crystal & space group & case & method & remark & result & experiment \\
\hline
ordered Al0.25Ga0.75As & Pm-3m, #221 & Sn-for-Al substitution (Sn_Al), 1 in 4 & SevenNet-l3i5 (machine-learned potential) & - & ΔE_sub 0.5 eV & - \\
SnGeSi & P3m1, #156 & Ga-for-Sn substitution (Ga_Sn) (next to 4 Si), 1 in 8 & DFT-PBEsol & - & electronic density of states near the Fermi level (within about 0.4 eV) 0.127 states/eV per atom & - \\
In & Im-3m & (111) surface, 9.9 Å film & DFT-PBEsol & doubtful: it includes the strain energy of another functional's geometry & surface energy per unit area 0.4 J/m2 & In (I4/mmm): mean surface energy 0.6 J/m² \\
ordered ZrSe1.5Te0.5 & Cm, #8 & free-standing 2D crystal, 1 layer & PBE+D3(BJ) & - & average nearest-neighbour interatomic distance 2.717 Å; height difference Δz between the highest and lowest atoms 3.474 Å; lattice parameter a 3.783 Å; b lattice parameter 6.568 Å & - \\
(11-20) wurtzite zinc telluride surface & P6_3mc, #186 & 12.8 Å film & AM05 & - & electron affinity (EA) 3.2 eV & ZnTe (zincblende, F-43m): electron affinity 3.53 eV (300 K) \\
(110) MoSi2-type FeAl2 surface & - & 6.3 Å film & DFT (LDA) & doubtful & computed E_g 0.0 eV & - \\
AlCu & P4/mmm & (110) surface, 11.8 Å film & DFT (LDA) & - & electronic density of states near the Fermi level (within about 0.2 eV) 0.340 states/eV per atom & - \\
carbon dioxide (CO2) & P3_121, #152 & (0001) surface, 4.6 Å film & DFT-PBE & - & computed E_g (direct) 5.603 eV & - \\